Simulation summary

Formula & Space group & Theory & Isotropic Eliashberg T$_{c}$ [K] \\
\hline
Zr$_{3}$Ga & Pm$\bar{3}$m & isotropic Eliashberg theory in PBEsol & 0.5 \\